pseudobrookite-type TiAl2O5 by AFQMC on the volume (with the RPA's size correction) -> bulk modulus by AFQMC 201 GPa, volume by AFQMC 10.19 Å³ per atom, correction by AFQMC to the volume 0.4 %
CsCl-type CsI (space group Pm-3m, cubic) by r2SCAN -> bulk modulus 12 GPa [observed: bulk modulus = 11.9 GPa (CsCl structure, from equation-of-state fit, high-pressure X-ray diffraction)]
Cd2Ge2Sb3P (space group C2) by HSE06 -> calculated band gap 0.44 eV
CaTi2SnO6 (space group Pmm2) by r2SCAN -> bulk modulus 76 GPa
tetragonal AlNaTe2 (space group I4/mcm, tetragonal) by HSE06 -> calculated least direct gap 2.03 eV
rhombohedral InRbBr2 (space group R-3m, rhombohedral) by r2SCAN+rVV10 -> calculated band gap 2.84 eV
monoclinic AgCoS2O8 (space group C2/m, monoclinic), nonmagnetic calculation by r2SCAN+rVV10 -> bulk modulus 74 GPa
tetragonal AlReGe (space group I4mm, tetragonal) by r2SCAN -> net magnetic moment 0.00 μB per atom
tetragonal In5Mg3 (space group I4/mmm, tetragonal) by r2SCAN -> net magnetic moment 0.00 μB per atom
colquiriite-type CoCaLiF6 (10-10) surface, nonmagnetic calculation by r2SCAN -> ionization potential 6.92 eV
monoclinic SnI2Cl2 (100) surface (space group C2/c, monoclinic) by r2SCAN+rVV10 -> surface energy 0.09 J/m²
trigonal BaHfP2O8 (space group P-3m1, trigonal) by HSE06 -> calculated band gap 6.26 eV
orthorhombic BeGeN2 (100) surface (space group Pna2_1, orthorhombic) by r2SCAN -> surface energy 2.19 J/m²
tetragonal Cu2LiSbS4 (space group I-4, tetragonal) by r2SCAN+rVV10 -> shear modulus 25 GPa, Young's modulus 66 GPa
LiAgF2 (space group R-3m) by r2SCAN+rVV10 -> formation energy -2.15 eV per atom
tetragonal BiBa4AsO (space group I4mm, tetragonal) by HSE06 -> calculated band gap 1.12 eV
ScNiGa2 (space group Cmcm) by r2SCAN -> net magnetic moment 0.00 μB per atom
monoclinic BaTe4O9 (space group C2/c, monoclinic) by HSE06 -> calculated least direct gap 4.42 eV, calculated band gap with spin-orbit coupling 4.23 eV
triclinic Ag3RbTe2 (space group P-1, triclinic), nonmagnetic calculation by r2SCAN -> formation energy -0.47 eV per atom
tetragonal Ni2Sr3H9 (space group I4/mmm, tetragonal) by r2SCAN -> density 4.36 g/cm³, energy above competing phases 34 meV/atom, cohesive energy 3.03 eV/atom, states at Fermi level 0.07 per eV per atom
monoclinic ordered GeTe0.75S0.25 (space group P2/c, monoclinic) by r2SCAN+rVV10 -> density 5.70 g/cm³, energy above competing phases 79 meV/atom, cohesive energy 3.40 eV/atom
GdGaO3 (space group Pnma) by r2SCAN -> density 8.11 g/cm³, energy above competing phases 24 meV/atom, cohesive energy 5.99 eV/atom
hexagonal FeMnLa3Se7 (space group P6_3, hexagonal) by r2SCAN -> volume 25.8 Å³ per atom
rhombohedral AlSiTe (space group R-3m, rhombohedral) by DD-r2SCANH with spin-orbit coupling -> excess of the least direct gap over the band gap by DD-r2SCANH 0.31 eV